DFT results

one Pb atom on suspended single-layer 1H-WS2 with a vacancy cluster of one W plus its six nearest-neighbour S atoms (in its adsorbed configuration) was studied in r2SCAN+rVV10 (remark: this method missed its lab check), where its normal distance to the central plane of the 2D layer equals 0.00 angstrom.

isolated zirconium atom on a free-standing hexagonal BN monolayer with a single boron vacancy (transition-state structure for through-plane migration across the sheet) was studied in r2SCAN+rVV10, where its normal distance to the central plane of the 2D layer equals 0.08 angstrom, its QTAIM charge of Zr equals 1.85 e, its Zr magnetic moment (Hirshfeld) equals 0.77 Bohr magnetons, its spin moment of the whole cell (N↑ − N↓) equals 1 Bohr magnetons, its shortest Zr-N distance equals 1.96 angstrom and its shortest Zr-B distance equals 2.63 angstrom.

Rh adatom on free-standing h-BN monolayer containing a four-atom nanopore (one N and its three nearest neighbours) with O in place of its 6 rim atoms (transition-state structure for through-plane migration across the sheet) was studied in r2SCAN+rVV10, where its normal distance to the central plane of the 2D layer equals 0.30 angstrom, its QTAIM charge of Rh equals 0.12 e, its Rh magnetic moment (Hirshfeld) equals 1.04 Bohr magnetons, its spin moment of the whole cell (N↑ − N↓) equals 1 Bohr magnetons, its shortest Rh-O distance equals 2.25 angstrom and its shortest Rh-B distance equals 2.61 angstrom.

V adatom on a free-standing 1T-HfS2 monolayer with a nearest-neighbour S divacancy across the layer, one vacancy in the top and one in the bottom face (transition-state structure for through-plane migration across the sheet) was studied in r2SCAN+rVV10, where its normal distance to the central plane of the 2D layer equals 0.01 angstrom, its QTAIM charge of V equals 0.78 e, its shortest V-S distance equals 2.45 angstrom, its shortest V-Hf distance equals 2.80 angstrom and its sheet deformation energy equals 1.68 eV.

Within r2SCAN+rVV10, single iridium adatom on suspended monolayer HfSe2 (1T polytype) without defects (in its adsorbed configuration) (remark: this method missed its lab check) is found to have a normal distance to the central plane of the 2D layer of 1.84 angstrom.

one Pt atom on suspended single-layer 1T-ZrS2 with a closest-spaced pair of V_S, one per face (in its adsorbed configuration) was studied in r2SCAN+rVV10 (remark: this method missed its lab check), where its normal distance to the central plane of the 2D layer equals 1.50 angstrom.

one Rh adatom on free-standing monolayer 1H-MoS2 with two S vacancies, one per face at the closest possible separation, under 6% biaxial tensile strain (in its adsorbed configuration) was studied in r2SCAN+rVV10 (remark: this method missed its lab check), where its normal distance to the central plane of the 2D layer equals 0.65 angstrom.

Within r2SCAN+rVV10, one Bi atom on free-standing graphene with a Stone-Wales defect (where it lands) (remark: this method missed its lab check) is found to have a normal distance to the central plane of the 2D layer of 2.53 angstrom.

Within r2SCAN+rVV10, one Ar atom on free-standing monolayer 1H-WS2 with two S vacancies, one in each face and as close as they can be (in its physisorption well) is found to have a d⊥ from the sheet midplane of 4.05 angstrom, a lateral offset from the center of the defect of 0.02 angstrom, a QTAIM charge of Ar of -0.01 e, a nearest-neighbor distance from guest Ar to sheet W of 4.37 angstrom, a nearest-neighbor distance from guest Ar to sheet S of 3.93 angstrom and a max. atomic displacement (sheet) of 0.00 angstrom.

Within r2SCAN+rVV10, Mg adatom on free-standing h-BN monolayer containing a four-atom nanopore (one N and its three nearest neighbours) with O in place of its 6 rim atoms (transition-state structure for through-plane migration across the sheet) (remark: the saddle is unconfirmed) is found to have a normal distance to the central plane of the 2D layer of 0.00 angstrom, a QTAIM charge of Mg of 0.54 e, a Mg magnetic moment (Hirshfeld) of 0.00 Bohr magnetons, a spin moment of the whole cell (N↑ − N↓) of 0 Bohr magnetons, a shortest Mg-O distance of 2.55 angstrom and a shortest Mg-B distance of 2.95 angstrom.

Within r2SCAN+rVV10, single Ir atom on free-standing graphene with a six-atom vacancy (one ring removed) whose 6 edge atoms are substituted by N (in its adsorbed configuration) (remark: this method missed its lab check) is found to have a normal distance to the central plane of the 2D layer of 0.00 angstrom.

Within rev-vdW-DF2, single Pt atom on freestanding pristine monolayer 1H-NbS2 (in its adsorbed configuration) (remark: the same calculation in r2SCAN+rVV10 missed its lab check) is found to have a normal distance to the central plane of the 2D layer of 2.73 angstrom.